Simulation summary

When Ti5CuSb3 [P63/mcm] (double counting: fixed, kelvin: 600, wavelength: 633) is calculated with r²SCAN+DMFT at 600 K with no U on the anions and a fixed double counting, paramagnetic, from the conductivity under 0.5 eV, the plasma energy from the DMFT conductivity integrated up to 0.5 eV is 3.67 eV.
When TiSc₄N₄ [I4/m] is calculated with r²SCAN+DMFT at 600 K with no U on the anions, paramagnetic, from the conductivity under 0.5 eV, the plasma energy from the DMFT conductivity integrated up to 0.5 eV is 3.65 eV.
We ran r²SCAN+DMFT at 600 K with a fixed double counting, paramagnetic, from the conductivity under 0.5 eV on ErMn6Sn6 [P6/mmm] and found that its plasma energy from the DMFT conductivity integrated up to 0.5 eV is 3.24 eV.
We ran r²SCAN+DMFT at 600 K with a fixed double counting, paramagnetic, from the conductivity under 0.5 eV on inverse Heusler GaCoFe₂ (double counting: fixed, bands: r2scan, kelvin: 600, wavelength: 5000) and found that its plasma energy from the DMFT conductivity integrated up to 0.5 eV is 3.45 eV.
When Co₂Sc [Fd3̄m] is calculated with r²SCAN+DMFT at 600 K with a fixed double counting, paramagnetic, from the conductivity under 0.5 eV, the plasma energy from the DMFT conductivity integrated up to 0.5 eV is 4.36 eV.
We ran PBEsol+DMFT at 600 K with no U on the anions and a fixed double counting, paramagnetic, from the conductivity under 0.5 eV on Fe9O10 [P-1] (double counting: fixed, bands: pbesol, kelvin: 600, wavelength: 633) (remark: as a metal, which may be false) and found that its plasma energy from the DMFT conductivity integrated up to 0.5 eV is 1.83 eV.
We ran r²SCAN+DMFT at 600 K with a fixed double counting, paramagnetic, from the conductivity under 0.5 eV on B20 manganese silicide and found that its plasma energy from the DMFT conductivity integrated up to 0.5 eV is 3.14 eV.
When Fe₂Bi₅O₁₂ [C2/m] (double counting: following, bands: pbesol, kelvin: 600, wavelength: 633) is calculated with PBEsol+DMFT at 600 K with no U on the anions, paramagnetic, from the conductivity under 0.5 eV (remark: as a metal, which may be false), the plasma energy from the DMFT conductivity integrated up to 0.5 eV is 1.16 eV.